DFT results

formula & symmetry & functional & ⟨d⟩ from the Ge site to its 5 NNs [Å] \\
\hline
HfZrGe₂O₈ & Cm, no. 8 & r²SCAN & 1.890 \\
ZrGe₃O₈ & Pm, no. 6 & GGA-PBE & 1.870 \\